Computed values

HSE06 predicts that NiPtSb4 (110) (space group P2/m, #10) (12.6 Å thin film) has a near-Fermi-level density of states (DOS, window half-width ≈ 0.2 eV) of 0.196 states/eV per atom.

r2SCAN+rVV10 predicts that Rh6Ti2B (111) (space group Fm-3m, #225) (9.0 Å thin film) has a WF of 5.28 eV.

WC gives Ga substituting for Ti in Ti3Se4 (space group P63/m) (8.33% Ga) a near-Fermi-level density of states (DOS, window half-width ≈ 0.4 eV) of 0.697 states/eV per atom.

GGA-PBEsol predicts that the (10-10) surface of AuAg5 (space group P-62m) (8.6 Å film) has a near-Fermi-level density of states (DOS, window half-width ≈ 0.2 eV) of 0.366 states/eV per atom.

HSE06 gives Zr substituting for Ta (16-fold site) in Ta (space group P63/mmc) (1 in 36) a near-Fermi-level density of states (DOS, window half-width ≈ 0.4 eV) of 0.658 states/eV per atom.

GGA-PBEsol gives SnInAu4Sb2 (100) (space group I4/mmm, #139) (14.1 Å thin film) a WF of 4.53 eV.

r2SCAN+rVV10 gives CoBaF6 (11-20) (space group R-3m, #166) (7.3 Å thin film) a γ_surf of 0.35 J/m^2.

r²SCAN gives Sc_{Nb} in A15 Nb3Ge (space group Pm-3n, #223) (8.33% Sc doping) a near-Fermi-level density of states (DOS, window half-width ≈ 0.4 eV) of 0.999 states/eV per atom.

HSE06 predicts that MgBa2F6 (space group P-3m1, #164) has a ΔHf of -3.89 eV atom⁻¹.

r²SCAN gives the (010) surface of FrZnI3 (space group Cmc21) (14.7 Å film) a calculated bandgap energy of 3.66 eV.

SOGGA gives In5Se (010) (space group Cm, #8) (7.7 Å thin film) a calculated bandgap energy of 0.00 eV.

MACE-MPA-0 (machine-learned potential) gives AgPd2Mg7 (11-20) (space group P3m1, #156) (4.6 Å thin film) a γ_surf of 0.67 J/m^2.